DFT results

* film of MgPd(111) on Au(111): r2SCAN+rVV10 W_sep 2.57 J/m^2, shortest distance across the interface 2.64 Å, ΔΦ (MgPd relative to Au) -0.811 eV
* P-3m1 CaZn2As2(0001) on R-3m SrCN2(01-12): r2SCAN+rVV10 with HSE06 band edges VBO (CaZn2As2 − SrCN2) 2.50 eV, CBO (CaZn2As2 − SrCN2) -0.695 eV